Simulation summary

compound; space group; system; experimental value; functional; result
ordered AlP0.2As0.8; R3m; (11-20)-oriented surface, 8.0 Å film; -; PBEsol; conduction band minimum below the vacuum level 4.38 eV
CoNiSi2 (cobalt nickel silicide); Pmc21; (010)-oriented surface, 5.7 Å film; -; rev-vdW-DF2; DOS near EF (about ±0.2 eV) 0.749 states/eV per atom
AuSbTe2; R3m; -; -; SCAN; "DOS near EF (about ±0.2 eV) 0.577 states/eV per atom; avg. Fermi velocity vF 8.612 10⁵ m/s"
cubic perovskite BiAlO3; Pm-3m; -; -; HSE06@PBE; calculated E_gap 3.02 eV
Na3Cl2Br; I4/mmm; (110) surface, 8.6 Å film; -; PBE0@PBE; calculated E_gap 6.66 eV
WTiO4 (tungsten titanium oxide); Cmmm; (010)-oriented surface, 13.9 Å film; -; LDA; E_vac − EF 5.25 eV
hexagonal close-packed technetium; -; (10-10)-oriented surface, 7.1 Å film; bulk Tc (hcp, P63/mmc): band gap = 0 eV (a metal, no gap); r2SCAN+rVV10; calculated E_gap 0.00 eV
V2HfTa2C5 (vanadium hafnium tantalum carbide); Immm; (010)-oriented surface, 8.8 Å film; -; PBEsol; "average nearest-neighbour interatomic distance 2.084 Å; slab thickness between the outermost nuclei 6.778 Å; minimum interatomic distance 1.931 Å"